{"compound": "cleavage of the ring Si-Si bond SiH2-SiH2 of SiH2(SiH2)5 by aqueous F⁻ (amorphous silicon cluster model)", "system": "3 further explicit waters, etchant at 1 mol/L, associative path", "method": "ωB97M-V/C-PCM//B3LYP-D4", "remark": "this method missed its lab check; no saddle was found, so a constrained structure stands in for it", "Gibbs energy of the second transition state relative to the separated reactants (Si-Si breaks, 25 °C) [kJ/mol]": 83.1, "Gibbs energy of the third transition state relative to the separated reactants (Si-O forms, 25 °C) [kJ/mol]": 80.6}
{"compound": "first transition state in the aqueous cleavage of the Hf-N bond of HfF3-NH2 (a cluster model of the oxidised surface of a nitride of Hf) by HF with H3O⁺", "system": "3 further explicit waters, etchant at 1 mol/L, its parts already together, a path on which the metal first binds the new group; at this point: Hf-F forms and H transfer", "method": "ωB97M-V/SMD//B3LYP-D4", "Hf-N Wiberg bond order (bond to the leaving group)": 0.42, "intrinsic atomic orbital charge on the central Hf [e]": 1.85, "intrinsic atomic orbital charge on the leaving N [e]": -0.77, "Hf-F Wiberg bond order (forming bond)": 0.12}